DFT results

Ir3Ge [Pm-3m], on the lattice of Ni3Ge
functional: SevenNet-l3i5 (machine-learned potential)
VRH shear modulus G: 109.2 GPa
VRH-averaged elastic modulus E: 315.9 GPa
elastic stiffness constant C11: 1019 GPa
elastic stiffness constant C12: 978.2 GPa
elastic stiffness constant C44: 274.8 GPa
isotropic Poisson ratio (VRH): 0.447

Ta2AuAl [I4/mmm]
functional: PET-MAD-S 1.6 (machine-learned potential)
VRH shear modulus G: 54.73 GPa
VRH-averaged elastic modulus E: 149.5 GPa
elastic stiffness constant C11: 222.5 GPa
elastic stiffness constant C12: 206.9 GPa
elastic stiffness constant C13: 128.2 GPa
elastic stiffness constant C33: 294.3 GPa

CsLi2Br3 [P-4m2]
functional: DFT-PBEsol
VRH shear modulus G: 8.56 GPa
VRH-averaged elastic modulus E: 22.31 GPa
elastic stiffness constant C11: 31.90 GPa
elastic stiffness constant C12: 9.67 GPa
elastic stiffness constant C13: 15.63 GPa

BaSr3Ce2O6 [C2]
functional: SevenNet-l3i5 (machine-learned potential)
VRH shear modulus G: 44.94 GPa
VRH-averaged elastic modulus E: 115.2 GPa
isotropic Poisson ratio (VRH): 0.281
longitudinal wave velocity of the polycrystalline aggregate: 4.919 km/s
vt (polycrystal): 2.713 km/s
Debye temperature from elastic wave velocities: 346.1 K

ordered Sr0.5Ca0.5S2 [C2/m]
functional: DFT (r2SCAN)
VRH shear modulus G: 13.54 GPa
VRH-averaged elastic modulus E: 36.99 GPa
isotropic Poisson ratio (VRH): 0.366
longitudinal wave velocity of the polycrystalline aggregate: 4.766 km/s
vt (polycrystal): 2.193 km/s

LuHfN2 [R-3m]
functional: PET-OMat-S (machine-learned potential)
VRH shear modulus G: 154.7 GPa
VRH-averaged elastic modulus E: 374.3 GPa
elastic stiffness constant C11: 411.4 GPa
elastic stiffness constant C12: 108.2 GPa
elastic stiffness constant C13: 121.6 GPa
elastic stiffness constant C33: 405.9 GPa

Co6Ag2FeNi [Amm2]
functional: EAM (force field)
VRH shear modulus G: 44.85 GPa
VRH-averaged elastic modulus E: 122.4 GPa
isotropic Poisson ratio (VRH): 0.364
longitudinal wave velocity of the polycrystalline aggregate: 4.806 km/s
vt (polycrystal): 2.220 km/s
Debye temperature from elastic wave velocities: 321.0 K

Ti2NbB4 [Immm]
functional: PET-MAD-S 1.6 (machine-learned potential)
VRH shear modulus G: 185.3 GPa
VRH-averaged elastic modulus E: 427.6 GPa
isotropic Poisson ratio (VRH): 0.153
longitudinal wave velocity of the polycrystalline aggregate: 9.057 km/s
vt (polycrystal): 5.794 km/s
Debye temperature from elastic wave velocities: 880.8 K

HfTiNbPb [P4mm]
functional: PET-MAD-S 1.6 (machine-learned potential)
VRH shear modulus G: 36.84 GPa
VRH-averaged elastic modulus E: 99.04 GPa
elastic stiffness constant C11: 135.6 GPa
elastic stiffness constant C12: 112.5 GPa
elastic stiffness constant C13: 74.31 GPa
elastic stiffness constant C33: 161.1 GPa

HfGeO4 [Cmmm]
functional: DFT (r2SCAN)
VRH shear modulus G: 125.7 GPa
VRH-averaged elastic modulus E: 321.5 GPa
isotropic Poisson ratio (VRH): 0.278
longitudinal wave velocity of the polycrystalline aggregate: 7.153 km/s
vt (polycrystal): 3.964 km/s

MnCo5 [Cmmm]
functional: PET-OMat-S (machine-learned potential)
VRH shear modulus G: 73.64 GPa
VRH-averaged elastic modulus E: 183.3 GPa
isotropic Poisson ratio (VRH): 0.244
longitudinal wave velocity of the polycrystalline aggregate: 5.011 km/s
vt (polycrystal): 2.915 km/s
Debye temperature from elastic wave velocities: 430.8 K

ScTi2AlO6 [R3]
functional: SevenNet-l3i5 (machine-learned potential)
VRH shear modulus G: 69.63 GPa
VRH-averaged elastic modulus E: 186.9 GPa
elastic stiffness constant C11: 306.2 GPa
elastic stiffness constant C12: 166.5 GPa
elastic stiffness constant C13: 139.0 GPa
elastic stiffness constant C33: 280.3 GPa

SrCuO2 [Cmmm]
functional: SevenNet-l3i5 (machine-learned potential)
VRH shear modulus G: 38.66 GPa
VRH-averaged elastic modulus E: 102.5 GPa
isotropic Poisson ratio (VRH): 0.325
longitudinal wave velocity of the polycrystalline aggregate: 5.192 km/s
vt (polycrystal): 2.643 km/s
Debye temperature from elastic wave velocities: 368.1 K

Ni3In2Sn3 [R-3m]
functional: MACE-MPA-0 (machine-learned potential)
VRH shear modulus G: 17.30 GPa
VRH-averaged elastic modulus E: 47.99 GPa
elastic stiffness constant C11: 76.91 GPa
elastic stiffness constant C12: 59.45 GPa
elastic stiffness constant C13: 64.39 GPa
elastic stiffness constant C33: 132.3 GPa

Al6AsSb5 [Pmm2]
functional: PET-OMat-S (machine-learned potential)
VRH shear modulus G: 29.47 GPa
VRH-averaged elastic modulus E: 74.09 GPa
isotropic Poisson ratio (VRH): 0.257
empirically estimated Vickers hardness: 4.451 GPa
longitudinal wave velocity of the polycrystalline aggregate: 4.727 km/s
vt (polycrystal): 2.704 km/s

Nb2Fe2In [P4/mbm]
functional: MACE-MPA-0 (machine-learned potential)
VRH shear modulus G: 59.89 GPa
VRH-averaged elastic modulus E: 157.5 GPa
elastic stiffness constant C11: 215.1 GPa
elastic stiffness constant C12: 117.3 GPa
elastic stiffness constant C13: 107.9 GPa
elastic stiffness constant C33: 186.0 GPa